DFT results

CCN* dissociation to C2* + N* at the (111) surface of rhodium / RPBE//rev-vdW-DF2 / forward activation barrier from the adsorbed reactant: 2.53 eV
elementary step CN* -> C* + N* on the Mo(110) surface / rev-vdW-DF2 (remark: this method missed its lab check) / forward activation barrier from the adsorbed reactant: 1.45 eV
surface reaction cyclo[CH(O)CHCHCHCHCH](ads) → C₆H₆(ads) + O(ads) on Ru(10-11) / rev-vdW-DF2 (remark: this method missed its lab check) / forward activation barrier from the adsorbed reactant: 0.46 eV
the reaction C2* → 2 C* on Ir(211) / optB88-vdW//rev-vdW-DF2 (remark: the same calculation in rev-vdW-DF2 missed its lab check) / forward activation barrier from the adsorbed reactant: 1.42 eV
dissociation of adsorbed CH₂CHCH into adsorbed CHCHCH and H on the Co/Si-terminated CoSi₂(110) surface / RPBE//rev-vdW-DF2 / forward activation barrier from the adsorbed reactant: 0.92 eV
dissociation of adsorbed CH₂CHNH₂ into adsorbed CH₂CHNH and H on the Al/Ni-terminated NiAl(110) surface / optB88-vdW//rev-vdW-DF2 (remark: the same calculation in rev-vdW-DF2 missed its lab check) / forward activation barrier from the adsorbed reactant: 0.88 eV / ETS relative to the gas-phase reactant: 0.08 eV
the reaction AlH2(N(CH3)2)* → AlH(N(CH3)2)* + H* on Al/Sc-terminated Al3Sc(111) / optB88-vdW//rev-vdW-DF2 (remark: the same calculation in rev-vdW-DF2 missed its lab check) / forward activation barrier from the adsorbed reactant: 0.38 eV / ETS relative to the gas-phase reactant: -1.68 eV
AlH₂(CH₃CH(CH₃)O)* → AlH₂* + CH₃CH(CH₃)O* on the Al-terminated Al₃Ti(110) surface / optB88-vdW//rev-vdW-DF2 (remark: the same calculation in rev-vdW-DF2 missed its lab check) / forward activation barrier from the adsorbed reactant: 0.47 eV / ETS relative to the gas-phase reactant: -1.91 eV
reaction HMe-amd* → Me-amd* + H* on Ni/Si-terminated NiSi(111), HMe-amd: N,N'-dimethylacetamidine, Me-amd: N,N'-dimethylacetamidinate / optB88-vdW//rev-vdW-DF2 (remark: the same calculation in rev-vdW-DF2 missed its lab check) / forward activation barrier from the adsorbed reactant: 0.79 eV / ETS relative to the gas-phase reactant: -1.69 eV
breakup of surface-bound CH₃NH into surface-bound CH₂NH and H fragments on (021)-oriented, Si-terminated C49 TiSi₂ (crystal axes chosen so that a < c < b) / r2SCAN+rVV10//rev-vdW-DF2 (remark: the same calculation in rev-vdW-DF2 missed its lab check) / forward activation barrier from the adsorbed reactant: 1.59 eV
reaction Mo((CH3)3CN)2(N(CH3)2)2* → Mo(CH3C(CH2)(CH3)N)((CH3)3CN)(N(CH3)2)2* + H* on Si-terminated hexagonal MoSi2(10-11) / r2SCAN+rVV10//rev-vdW-DF2 (remark: the same calculation in rev-vdW-DF2 missed its lab check; a lower path, on which other bonds change too, may exist) / forward activation barrier from the adsorbed reactant: 1.56 eV / ETS relative to the gas-phase reactant: -1.26 eV
Al(CH₃)ClI* fragmentation step giving AlClI* + CH₃* on a θ-CuAl₂(001) slab terminated by Al / RPBE//rev-vdW-DF2 / forward activation barrier from the adsorbed reactant: 0.90 eV / ETS relative to the gas-phase reactant: -0.15 eV
the reaction Mo(N(CH3)2)2(NH3)* → Mo(N(CH3)2)2(NH2)* + H* on Mo/N-terminated β-Mo2N(001) / r2SCAN+rVV10//rev-vdW-DF2 (remark: the same calculation in rev-vdW-DF2 missed its lab check; the barrier may be too low, as DFT didn't follow the whole path) / forward activation barrier from the adsorbed reactant: 0.83 eV
WCl₄* dissociation to WCl₃* + Cl* at the (110) surface of tungsten / r2SCAN+rVV10//rev-vdW-DF2 (remark: the same calculation in rev-vdW-DF2 missed its lab check; further bonds break past the saddle) / forward activation barrier from the adsorbed reactant: 0.00 eV
the reaction Ti(N(CH3)2)2* → Ti(N(CH3)2)* + N(CH3)2* on N/Ti-terminated TiN(100) / r2SCAN+rVV10//rev-vdW-DF2 (remark: the same calculation in rev-vdW-DF2 missed its lab check) / forward activation barrier from the adsorbed reactant: 2.11 eV
reaction Ru(CH3C(O)CC(CH3)O)(acac)2* → Ru(acac)2* + CH3C(O)CC(CH3)O* on Al-terminated RuAl(100), acac: acetylacetonate / RPBE//rev-vdW-DF2 (remark: close to its periodic image, so may depend on the cell's size) / forward activation barrier from the adsorbed reactant: 0.34 eV